Computed values

Q: What does HSE06 ΔSCF on r2SCAN geometries give for an O atom (neighbours Zn at 1.93 Å (which has 4 O), Zn at 1.96 Å (5 O), Zn at 1.97 Å (4 O), In at 2.08 Å (5 O)) in amorphous In-Ga-Zn-O (In:Ga:Zn = 3:2:1) (defect-free, quenched sample 3) (remark: not checked against measurements; a learned potential made the glass)?
A: The core-level O 1s binding-energy shift (relative to its element's mean in the defect-free film) is 0.27 eV.

Task: estimate the r2SCAN molecular dynamics result for a recoiling W atom in WS2 (2H polytype, bonded to 6 S, 150-atom cell at 0 K, at r2SCAN+rVV10's lattice, kicked along [-0.32 1 -0.68 -0.47], 16° from pointing at a bonded neighbour, on a line that passes 0.7 Å from the S atom 2.3 Å ahead, one trajectory after a recoil of 18.8 eV).
Answer: distance of the struck atom from its site (at 92.91 fs) 2.50 Å, distance of the struck atom from its site (at 139.53 fs) 3.00 Å, distance of the struck atom from its site (at 213.15 fs) 3.34 Å, distance of the struck atom from its site (at 314.17 fs) 3.36 Å, distance of the struck atom from its site (at 473.04 fs) 2.82 Å and distance of the struck atom from its site (at 706.6 fs) 3.07 Å

Task: estimate the rev-vdW-DF2 result for atomic N on the (0001) facet of Ru precovered with 1.9 MeCp ligands per square nanometre (1.59 nm² cell) (remark: this method missed its lab check on clean surfaces; the clean surface's cell may differ in width).
Answer: change in adsorption energy from the clean surface (positive if weaker) -0.01 eV

Q: What does r2SCAN-D4/SMD//B3LYP-D4 give for the reaction of H3PO4 with Sc(OH)2(H2O)–NHSc(OH)2(H2O) (model compound for ScN) that cleaves the Sc–N linkage in aqueous solution (3 further explicit waters, etchant at 1 mol/L, a path on which the metal first binds the new group) (remark: this method missed its lab check; the metal has fewer neighbors than in many solids, so may react far more easily than its film; the metal may hold too few waters; ωB97M-V's barriers on metals are below measured ones; forms with a further bridge, which can be much lower, were left out)?
A: The Gibbs energy barrier at 25 °C (largest rise from the reactants or any minimum reached first, even off the path) is 58.2 kJ/mol and the log10 of the Eyring rate per bond in s⁻¹ (25 °C, 1 mol/L of etchant) is 2.6.

Task: estimate the r2SCAN molecular dynamics result for the recoil ejection of HfF from the surface of fluorinated monoclinic HfO2(001), with 7.6 bridging F per nm², then modified (O replaced by 2 F: 5.7 per nm²) (kick along the outward normal to the group HfF as a whole, which has 2 Hf-O and 5 Hf-F bonds to the surface and whose Hf lies 1.61 Å below the highest atom, 1.06 nm² cell at 0 K, one trajectory after a recoil of 7.658 eV) (remark: may be off, as the trajectory didn't conserve energy well).
Answer: angle of its flight from the normal (as the HfF4 comes clear) 13 degrees, kinetic energy of its lateral motion (as the HfF4 comes clear) 0.04 eV, kinetic energy of its rotation and vibration (as the HfF4 comes clear) 0.90 eV, kinetic energy of the slab (as the HfF4 comes clear) 1.48 eV and largest displacement in the slab (as the HfF4 comes clear) 1.75 Å

Task: estimate the rev-vdW-DF2//r2SCAN+rVV10 result for the removal of one surface atom as H2O(g) on HBr/α-MoO3(010) adsorption system (3.1 molecules nm⁻², initially clean surface) (1.29 nm² cell) (remark: not checked against measurements; a rebuilt layer, which a real surface needn't reach; an upper bound; the slab may be too thin).
Answer: removal energy (at the easiest site found, with any ligands taken from the surface) 1.32 eV

Q: What does DFT (r2SCAN) give for Si on B's site next to a vacancy of B in cubic BAs in F-43m (in its lowest form at each charge) (remark: not checked against measurements)?
A: The lowest principal value of the elastic dipole (positive if it expands the crystal) (charge -1, Fermi level at the valence band top) is 2.9 eV, the middle principal value of the elastic dipole (positive if it expands the crystal) (charge -1, Fermi level at the valence band top) is 12.4 eV and the highest principal value of the elastic dipole (positive if it expands the crystal) (charge -1, Fermi level at the valence band top) is 14.1 eV.

Task: estimate the DFT (r2SCAN) result for ZnO (wurtzite), Li content 8.33% and Sc content 8.33% of cation sites (stress-free, one quasi-random Zn40Li4Sc4O48 cell, uniform polarization reversal through the layered hexagonal structure) (remark: the same calculation in r2SCAN+rVV10 missed its lab check; real films switch at far lower fields).
Answer: intrinsic coercive field from the path's steepest slope (forward) 10.7 MV/cm and intrinsic coercive field from the path's steepest slope (backward) 9.5 MV/cm

Task: estimate the r2SCAN+rVV10 result for a polar Pca2_1 Hf0.5Zr0.5O2(001) slab between the (110) faces of two tungsten electrodes shorted together (8 cation planes thick, ordered alloy, bcc W strained to fit the film, abrupt single-domain model, polarization counted from cubic fluorite, polarized from bottom to top, with one added O atom between cation planes 6 and 7 from the bottom, one per 79 Å², neutral cell, planes counted from the interface that the polarization points away from) (remark: not checked against measurements; the added atom left the layer that it was put in).
Answer: density of states at the Fermi level in cation plane 1 0.098 per eV per cation, density of states at the Fermi level in cation plane 2 0.0046 per eV per cation, density of states at the Fermi level in cation plane 3 0.00024 per eV per cation, density of states at the Fermi level in cation plane 4 1.8e-05 per eV per cation, density of states at the Fermi level in cation plane 5 4.6e-05 per eV per cation and density of states at the Fermi level in cation plane 6 0.00057 per eV per cation

Q: What does B3LYP-D4/C-PCM give for Si–Si bond rupture in aqueous medium with HF2⁻ as the etching species (silicon represented by the cluster Si(SiH3)F2–SiH3) (4 further explicit waters, etchant at 1 mol/L, associative path) (remark: this method missed its lab check)?
A: The Gibbs energy rise at 25 °C (between the two points that set ωB97M-V's barrier) is 75.3 kJ/mol.

Task: estimate the HSE06 on r2SCAN geometries result for an O atom (bonded to 1 In, 2 Ga and 1 Zn; 3.09 Å from the defect) at interstitial H (charge -1; as a hydroxyl; nearest metals Ga at 2.3 Å, In at 2.7 Å, Zn at 2.7 Å, In at 2.9 Å and In at 3.0 Å) in amorphous In-Ga-Zn-O (In:Ga:Zn = 2:1:3) (remark: such values missed their lab check; a learned potential made the glass; the structure isn't a minimum in HSE06; it may ionize in a larger cell; metals trap two of the electrons, and in HSE06 such forms are almost never as stable as charge +1; the sign means little, as η is near 1).
Answer: quadrupole coupling C_Q of ¹⁷O -2.55 MHz

Q: What does hybrid DFT (HSE06) give for an Ir_{Cd} center in Mg3CdTe4 (magnesium cadmium telluride) in P-43m (an ordered alloy)?
A: The lowest stable charge is -1 e.